{"formula": "Os4GeSi5", "sg": "P21212", "xc": "DD-RSH-CAM with r²SCAN's spin-orbit coupling", "calculated band gap [eV]": 1.19}
{"formula": "AgCuSiTe₄Zn", "sg": "I4̄", "xc": "DFT-HSE06", "calculated band gap [eV]": 1.01}
{"formula": "CeHf₇O₁₆", "sg": "P1", "xc": "DFT-r2SCAN", "energy of formation [eV per atom]": -3.75}
{"formula": "Mo₃Na₂O₁₀", "sg": "C2/c", "xc": "an optimally tuned hybrid (PBE-based, with a spin-orbit correction)", "calculated excess of the least direct gap over the band gap, by the optimally tuned hybrid [eV]": 0.00}